Calculated properties

Compound  Case  Functional  Remark  Initial-state In 1s binding-energy shift (relative to its element's mean in the defect-free film) [eV]  Initial-state In 1s binding-energy shift (relative to the same atom without the defect) [eV]
non-crystalline In-Zn oxide of metal composition In:Zn = 2:1  In atom (bonded to 5 O; 3.85 Å from the defect) at an O vacancy with one H 3.3 Å away (charge -1; as H on metal; the missing O was bonded to 3 In and 1 Zn; the metals nearest to the vacant site are In at 1.8 Å, In at 1.9 Å, In at 2.0 Å, In at 3.4 Å and In at 3.5 Å)  DFT (r2SCAN)  not checked against measurements; a learned potential made the glass; metals trap two of the electrons, and in HSE06 such forms are almost never as stable as charge +1; without the cell's charged background, about 0.2 eV higher per unit of positive charge; with the core hole its sign may differ  0.13  0.10